LaPd4As2(210) in P4_2/mnm, tetragonal | r2SCAN | work function Φ 3.79 eV
TbNi3Cu2(30-31) in P6/mmm, hexagonal, no spin | r2SCAN | work function Φ 4.02 eV
UCo3Si2 in C2/m, (010) surface | r2SCAN+rVV10 | work function Φ 4.05 eV
Mn5Si3-type Zr5Si3 in P63/mcm, (10-12) surface | r2SCAN | work function Φ 3.80 eV
inverse perovskite Ba3PbO(210) | r2SCAN+rVV10 | work function Φ 2.44 eV
Sr2Ga(101) in Pnma, orthorhombic | r2SCAN+rVV10 | work function Φ 2.47 eV
YCo2Ge2 in I4/mmm, (103) surface | r2SCAN | work function Φ 4.32 eV
CeCo3Cu2(11-21) in P6/mmm, hexagonal | RPBE | work function Φ 3.68 eV
ZrAu2Cd(111) in Fm-3m, cubic | r2SCAN | work function Φ 4.42 eV
Mn5Ir(021) in Cmmm, orthorhombic | r2SCAN | work function Φ 3.80 eV
MnGaGe(001) in P4/nmm, tetragonal | r2SCAN | work function Φ 4.78 eV
Rh2CdGa in P4/mmm, (103) surface | r2SCAN | work function Φ 4.40 eV
NbNi4(121) in I4/m, tetragonal, no spin | r2SCAN | work function Φ 4.79 eV
ScMnPt2(111) in P4/mmm, tetragonal | r2SCAN | work function Φ 4.23 eV
In3Te2Se2 in R-3m, (0001) surface | PBEsol | work function Φ 4.96 eV
Ti5Os(150) in Cmmm, orthorhombic | r2SCAN | work function Φ 3.67 eV
Mg4NiPb(001) in Immm, orthorhombic, no spin | r2SCAN | work function Φ 3.97 eV
CaMgGa3(110) in I-4m2, tetragonal | r2SCAN | work function Φ 3.88 eV
zinc-blende Sn0.5Ge0.5(110) | r2SCAN | work function Φ 4.62 eV
Ti2PbC(0001) in P6_3/mmc, hexagonal | r2SCAN+rVV10 | work function Φ 4.72 eV
Co2B in I4/mcm, (001) surface | r2SCAN | work function Φ 5.15 eV
Hf5Co2Te2(001) in Cmcm, orthorhombic, no spin | r2SCAN+rVV10 | work function Φ 3.92 eV
ZrMo2 Laves phase(311) | r2SCAN | work function Φ 3.86 eV
Sn5Te6(0001) in R-3m, rhombohedral | r2SCAN+rVV10 | work function Φ 5.07 eV